DFT results

| Compound | System | Theory | Remark | Result |
|---|---|---|---|---|
| amorphous multicomponent oxide with In, Ga and Zn cations in a mole ratio of 5:1:3 | Ga atom (bonded to 4 O; 2.38 Å from the defect) at interstitial H (charge -1; as a hydroxyl; nearest metals Ga at 2.4 Å, In at 2.4 Å, In at 2.7 Å, Ga at 2.9 Å and In at 2.9 Å) | HSE06 on r2SCAN geometries | such values missed their lab check; a learned potential made the glass; the structure isn't a minimum in HSE06; metals trap two of the electrons, and in HSE06 such forms are almost never as stable as charge +1; includes a lasting rearrangement of the glass | nuclear quadrupole coupling constant C_Q of ⁷¹Ga 17.4 MHz |
| isolated Ti atom on a suspended pristine 1T-PtS$_{2}$ monolayer | - | HSE06+rVV10 on r2SCAN+rVV10 geometries | not checked against measurements; may not be converged | E$_{b}$ for penetration through the sheet, from the most stable site 2.39 eV |